[r2SCAN] Y2Ni2Sb in #127: L* = 79, CIELAB red-green coordinate a* = 1, CIE 1976 b* coordinate = 4, C* (CIELAB color) = 4
[r2SCAN] MgPt9In2 in #123: L* = 86, CIELAB red-green coordinate a* = -5, CIE 1976 b* coordinate = 5, C* (CIELAB color) = 8
[r2SCAN] TbNiIn2 in #63: L* = 77, CIELAB red-green coordinate a* = 0.00, CIE 1976 b* coordinate = 5, C* (CIELAB color) = 5
[r²SCAN+rVV10] Cu5SeS2 in #139: L* = 65, CIELAB red-green coordinate a* = 0.00, CIE 1976 b* coordinate = -6, C* (CIELAB color) = 6